[vdW-DF-cx] tetragonal Pt3Al (space group P4/mbm): density of states within about 0.4 eV of the Fermi level = 0.527 states/eV per atom
[HSEsol] cubic PtAg3 (space group Pm-3m), Zn atom occupying a Pt lattice site (Zn_Pt), 1 in 8: density of states within about 0.4 eV of the Fermi level = 0.205 states/eV per atom
[optPBE-vdW] Zr5Te4 (space group I4/m), Mn substituting for Zr (12-fold site), 1 in 15: density of states within about 0.4 eV of the Fermi level = 0.688 states/eV per atom, spin polarisation near the Fermi level = -3.74 %, net spin moment of the cell = 2.676 μB, largest spin moment on one atom = 3.252 μB
[HSEsol] trigonal Nb2WSi3C6 (space group P3m1), neutral C vacancy (V_C) (site 5 of 6), 48-atom cell: density of states within about 0.4 eV of the Fermi level = 0.226 states/eV per atom
[DFT-HSE06] trigonal Ta2NbC3 (space group P-3m1), neutral C vacancy (V_C) (site 3 of 3), 48-atom cell: density of states within about 0.4 eV of the Fermi level = 0.282 states/eV per atom
[DFT-r2SCAN] orthorhombic V2Cr2GaSe8 (space group Imm2), neutral Se vacancy (Vac_Se) (next to 2 Cr and 1 V), 26-atom cell: density of states within about 0.4 eV of the Fermi level = 0.269 states/eV per atom, spin polarisation near the Fermi level = 98.02 %, net spin moment of the cell = 19.99 μB, largest spin moment on one atom = 3.299 μB
[r2SCAN+SOC] tetragonal Y2Sc2CSb2 (space group I4/mmm): density of states within about 0.4 eV of the Fermi level = 0.701 states/eV per atom
[DFT-r2SCAN] tetragonal Pt9CuSn2 (space group P4/mmm), neutral Sn vacancy (V_Sn), 24-atom cell: density of states within about 0.4 eV of the Fermi level = 0.809 states/eV per atom
[DFT (LDA)] tetragonal V3Cu2 (space group I4/mmm), Pd atom occupying a Cu lattice site (Pd_Cu), 1 in 10: density of states within about 0.4 eV of the Fermi level = 0.822 states/eV per atom
[DFT-PBEsol] CoPt5Ni4 (space group P4/mmm), Zn substituting for Pt (site 2 of 3), 10% Zn: density of states within about 0.4 eV of the Fermi level = 1.347 states/eV per atom, spin polarisation near the Fermi level = -33.94 %, net spin moment of the cell = 10.67 μB, largest spin moment on one atom = 1.914 μB
[r2SCAN+SOC] cubic BaSrMgIn (space group F-43m), Ag atom occupying a Mg lattice site (Ag_Mg), 1 in 8: density of states within about 0.4 eV of the Fermi level = 0.747 states/eV per atom
[MS0] orthorhombic Mo2CrIr5 (space group Amm2), neutral antisite Cr on the Mo sublattice (Cr_Mo) (next to 2 Cr, 8 Ir and 2 Mo), 32-atom cell: density of states within about 0.4 eV of the Fermi level = 0.651 states/eV per atom
[BEEF-vdW] 2H-TaSe2 (space group P63/mmc), O atom occupying a Se lattice site (O_Se), 1 in 16: density of states within about 0.4 eV of the Fermi level = 0.631 states/eV per atom
[AM05] tetragonal Sr2Pt3NiAl4 (space group P-4m2), neutral antisite Al on the Sr sublattice (Al_Sr), 30-atom cell: density of states within about 0.4 eV of the Fermi level = 0.530 states/eV per atom
[DFT-PBEsol] Ta3TiVC5 (space group R3m): density of states within about 0.4 eV of the Fermi level = 0.351 states/eV per atom
[optPBE-vdW] tetragonal TiNb7 (space group I4/mmm): density of states within about 0.4 eV of the Fermi level = 1.536 states/eV per atom